First-principles data

NaFe4BiO8 (R3m) by SevenNet-0 (machine-learned potential) (remark: not the ground state) => lowest optical-branch frequency at the BZ center (negative for an imaginary mode) 95.75 cm^-1
ZnGeN2 (P-6m2, hexagonal) by PET-OMAD-S (machine-learned potential) => lowest optical-branch frequency at the BZ center (negative for an imaginary mode) -244.5 cm^-1
LuTaO4 (Pmn2_1, orthorhombic) by SevenNet-0 (machine-learned potential) => lowest optical-branch frequency at the BZ center (negative for an imaginary mode) 17.06 cm^-1
InGa2ScN4 (P3m1, trigonal), under uniaxial strain of +0.5% in the [0001] direction by PBEsol => lowest optical-branch frequency at the BZ center (negative for an imaginary mode) 76.03 cm^-1
MgIr2Si (Fm-3m, cubic) by PET-OMat-S (machine-learned potential) => lowest optical-branch frequency at the BZ center (negative for an imaginary mode) 156.6 cm^-1
wurtzite MgTe, under biaxial strain of -1.2% in the (0001) plane by PBEsol => lowest optical-branch frequency at the BZ center (negative for an imaginary mode) 34.94 cm^-1, direction-averaged optical dielectric constant 5.584
TaMo5N6 (C2/m, monoclinic) by PET-MAD-S 1.6 (machine-learned potential) => lowest optical-branch frequency at the BZ center (negative for an imaginary mode) 102.3 cm^-1
PdFe (P-6m2, hexagonal) by PBEsol => lowest optical-branch frequency at the BZ center (negative for an imaginary mode) 126.5 cm^-1
ordered Sn0.25Si0.75 (P-4m2, tetragonal), under biaxial strain of -3% in the (001) plane by GFN1-xTB (tight binding) => lowest optical-branch frequency at the BZ center (negative for an imaginary mode) 66.89 cm^-1
BaSrZr2O6 (Pmm2, orthorhombic) by SevenNet-0 (machine-learned potential) => lowest optical-branch frequency at the BZ center (negative for an imaginary mode) 46.82 cm^-1
MnFe3Ge8 (C222, orthorhombic) by PET-OMat-S (machine-learned potential) => lowest optical-branch frequency at the BZ center (negative for an imaginary mode) 87.41 cm^-1
KAgPbN2 (P-4m2) by PET-MAD-S 1.6 (machine-learned potential) => lowest optical-branch frequency at the BZ center (negative for an imaginary mode) -32.05 cm^-1
BaCaTi2O6 (R3m, rhombohedral) by SevenNet-l3i5+D3(BJ) (machine-learned potential) => lowest optical-branch frequency at the BZ center (negative for an imaginary mode) -121.4 cm^-1
SnAl2 (P-3m1, trigonal) by PET-MAD-S 1.6 (machine-learned potential) => lowest optical-branch frequency at the BZ center (negative for an imaginary mode) 51.99 cm^-1
BaTiO2S (Pmm2, orthorhombic), under biaxial strain of -2.4% in the (010) plane by PBEsol => lowest optical-branch frequency at the BZ center (negative for an imaginary mode) -68.60 cm^-1
TaNbS8 (P422) by PBEsol => lowest optical-branch frequency at the BZ center (negative for an imaginary mode) 146.8 cm^-1